crystal; method; theoretical bandgap energy [eV]; experimental value
CdSiP₂ chalcopyrite; CAM-B3LYP; 4.7; band gap 2.2 eV (chalcopyrite, 0 K)